{"formula": "monoclinic HfO2", "sg": "P21/c", "case": "W at the Hf position paired with Sr at the Hf position, charge -2, spin 1, about C1 symmetry, nucleus: O with 1 W at 1.97 Å, 1 Hf at 2.00 Å and 1 Sr at 2.43 Å, 1.97 Å from the atom with the most spin", "xc": "r2SCAN on HSE06 geometries", "e²qQ/h for ¹⁷O [MHz]": -2.83, "∫(ρ↑ − ρ↓) dV over the atom's Voronoi cell [electrons]": 0.071}
{"formula": "theta-Al2O3", "case": "Mg at the Al position, charge 0, spin 1/2, on the Al site with 6 O at a mean 1.93 Å, about C1 symmetry, nucleus: O with 3 Al at 1.77 to 1.89 Å, 3.08 Å from the atom with the most spin", "xc": "r2SCAN on HSE06 geometries", "remark": "HSE06, which gave the structure, may spread the hole too far", "e²qQ/h for ¹⁷O [MHz]": 2.24, "∫(ρ↑ − ρ↓) dV over the atom's Voronoi cell [electrons]": 0.036}